Task: estimate the PW91 result for ordered KSnAs0.5Sb0.5 (P3m1) (+2% [1-100] uniaxial strain) (remark: doubtful: the gap is so narrow that the bands may be inverted).
Answer: hole mass (harmonic mean over directions) 0.336 m_e

Q: What does DFT (PBE) give for ordered MoReS3.5Se0.5 (P3m1) (remark: doubtful: it includes the strain energy of another functional's geometry)?
A: The formation energy is -0.54 eV per atom.

Task: estimate the MACE-MPA-0 (machine-learned potential) result for TiVC (P3m1).
Answer: volume 11.9 Å³ per atom

Q: What does RPBE give for the lanthanum yttrium niobium oxide LaYNb2O8 (I-4) (keeping the LaScNb2O8 lattice) (remark: doubtful)?
A: The hole mass (harmonic mean over directions) is 1.921 m_e.